Formula  Case  Functional  Remark  Result
amorphous In-Ga-Zn-O (In:Ga:Zn = 5:1:6)  O atom (bonded to 2 In and 1 Zn; to 2 In and 2 Zn without the defect; 2.28 Å from the defect) at an O vacancy holding one H (charge +1; as H on metal; the missing O was bonded to 1 In, 1 Ga and 1 Zn; nearest metals Zn at 1.8 Å, Ga at 2.0 Å, In at 2.7 Å, Zn at 3.3 Å and Zn at 3.4 Å)  LAK on r2SCAN geometries  such values missed their lab check; a learned potential made the glass  ¹⁷O QCC (C_Q) 4.71 MHz
amorphous In-Ga-Zn-O (In:Ga:Zn = 1:3:2)  O atom (bonded to 1 In and 2 Zn at 1.92 to 2.01 Å), defect-free, quenched sample 1  HSE06 on r2SCAN geometries  such values missed their lab check; a learned potential made the glass  ¹⁷O QCC (C_Q) 5.51 MHz
amorphous In-Ga-Zn-O (In:Ga:Zn = 3:1:1)  O atom (bonded to 2 In and 2 Zn; to 2 In and 1 Zn without the defect; 2.55 Å from the defect) at an O vacancy holding one H (charge +1; as H on metal; the missing O was bonded to 1 In and 3 Zn; nearest metals Zn at 2.0 Å, Zn at 2.1 Å, Zn at 2.4 Å, In at 2.5 Å and In at 3.0 Å)  r²SCAN  such values missed their lab check; a learned potential made the glass; the sign means little, as η is near 1  ¹⁷O QCC (C_Q) 4.02 MHz; quadrupolar asymmetry parameter η_Q 0.91
amorphous In-Ga-Zn oxide (In:Ga:Zn = 2:1:2)  O atom (bonded to 2 In and 1 Zn; 3.86 Å from the defect) at interstitial H (charge -1; as a hydroxyl; nearest metals Zn at 2.3 Å, Ga at 2.5 Å, Ga at 2.5 Å, Zn at 2.6 Å and Zn at 2.8 Å)  LAK on r2SCAN geometries  such values missed their lab check; a learned potential made the glass; metals trap two of the electrons, and in HSE06 such forms are almost never as stable as charge +1  ¹⁷O QCC (C_Q) 4.46 MHz